DFT results

In2S (C2/m) by BEEF-vdW → density of states N(E) averaged over approximately EF ± 0.2 eV 0.200 states/eV per atom
Zr₂TiHfO₂ (P1, no. 1), P = 6 GPa by DFT-PBEsol → density of states N(E) averaged over approximately EF ± 0.4 eV 0.395 states/eV per atom
C14H4Br10 (P-1), at 3 GPa by r²SCAN+D3(BJ) → me* 0.64 m_e
Sn₂GeSe₃ (C2/m, no. 12), C2/m ordering by DFT-HSE06 (remark: doubtful: it includes the strain energy of another functional's geometry) → energy relative to the ordered Immm structure -0.020 meV per atom
Al₅GaSbAs₅ (Pmm2, no. 25) by DFT-r2SCAN → calculated energy gap 1.34 eV
Al₅Sb₃Se₃ (Pmm2, no. 25), [010] axis strained uniaxially by +2.4% by DFT-PBEsol → V/N 28.5 A^3/atom
BaPt3B (P4mm) by WC → density of states N(E) averaged over approximately EF ± 0.2 eV 0.448 states/eV per atom
PtSrTeO₆ (P312, no. 149) by DFT-r2SCAN → C13 63.82 GPa, C33 114.0 GPa, C44 45.14 GPa, ν_VRH 0.308, longitudinal acoustic velocity (polycrystalline average) 5.123 km s⁻¹, isotropic aggregate VS 2.701 km s⁻¹
Sc₄Cu₂AsPSe₄ (C222, no. 21) by PET-OMAD-S (machine-learned potential) → V/N 24.4 A^3/atom
TaNb2MoC4 (P1), P1 order by PET-MAD-S 1.6 (machine-learned potential) → Hill-averaged shear modulus GH 141.8 GPa, Young's modulus (Voigt–Reuss–Hill average) 360.3 GPa, Γ-point frequency of the computational cell's topmost phonon branch 668.0 cm-1, ν_VRH 0.271, longitudinal acoustic velocity (polycrystalline average) 6.859 km s⁻¹, isotropic aggregate VS 3.846 km s⁻¹
Mg4Zn2STe5 (P3m1) by PET-MAD-S 1.6 (machine-learned potential) (remark: without LO-TO splitting) → ω_max(Γ) 282 cm-1
Fe₃Ce₂LaGe₉ (Fmm2, no. 42), +1.5% (001) biaxial strain by DFT-PBEsol → density of states N(E) averaged over approximately EF ± 0.4 eV 1.439 states/eV per atom, strain energy Es 4.896 meV per atom, mean biaxial stress (tension positive) 2.784 GPa
Al₄Hf₂Y (I4/mmm, no. 139), -1.6% (001) biaxial strain by DFT-r2SCAN → strain component in the direction normal to (001) 1.279 %
Ga2Al2NP3 (P3m1), +3% uniaxial strain along [0001] by DFT-PBEsol → V/N 18.0 A^3/atom
NiSr₂TeO₆ (Immm, no. 71), up-up-down magnetic order by DFT-PBEsol → average nearest-neighbor distance 2.111 angstrom
AuScCa₂S₆ (Fm-3m, no. 225), with the lattice vectors of Ba₂ScAuS₆ by DFT-PBEsol → density of states N(E) averaged over approximately EF ± 0.2 eV 0.598 states/eV per atom